With DFT (PBEsol), we obtain for the Pt-Ni compound PtNi7 (No. 225) an average volume per atom of 11.1 Å^3/atom.
With DFT (PBEsol), we obtain for CdZn4SeTe4 (No. 160) (+1.2% equibiaxial strain in (10-10)) an average volume per atom of 28.3 Å^3/atom.
Calculations on RbK2ReO4 (rubidium potassium rhenium oxide) (No. 82) (-1.6% equibiaxial strain in (001)) with r2SCAN+rVV10 yield an average volume per atom of 18.6 Å^3/atom.
With MACE-MPA-0 (machine-learned potential), we obtain for tin carbide (SnC) (No. 136) an average volume per atom of 17.1 Å^3/atom.